Nb₂TaMo (Fm-3m, cubic)
functional: DFT-PBEsol
bulk modulus: 211 GPa

ilmenite-type MgSnO3 (R-3)
functional: DFT-r2SCAN
bulk modulus: 162 GPa

Fe₄AsP₃Te₄ (P1, triclinic)
functional: DFT-PBEsol
bulk modulus: 140 GPa

Sr2PtSe (R-3m)
functional: PET-OMat-S+D3(BJ) (machine-learned potential)
bulk modulus: 45 GPa

RbMgAsBr₃Cl₃ (P1, triclinic)
functional: PET-OMat-S (machine-learned potential)
bulk modulus: 14 GPa

Ti₆AlSi (P-6m2, hexagonal)
functional: DFT-PBEsol
bulk modulus: 132 GPa

Ba₂MgAl₂As₄ (C2/m, monoclinic)
functional: DFT-PBEsol
bulk modulus: 48 GPa

Al₂AsSbO₈ (Cmmm, orthorhombic)
functional: DFT (LDA)
bulk modulus: 234 GPa

NaAgN₂O₆ (R-3, rhombohedral)
functional: DFT-PBEsol
bulk modulus: 36 GPa

Li₂ZnGeS₂Se₂ (C2, monoclinic)
functional: PET-OMAD-S (machine-learned potential)
bulk modulus: 43 GPa

Cu₂AgAl₃S₆ (C2, monoclinic)
functional: DFT-PBEsol
bulk modulus: 86 GPa

CsNaS (R-3m, rhombohedral)
functional: PET-OMAD-S (machine-learned potential)
bulk modulus: 13 GPa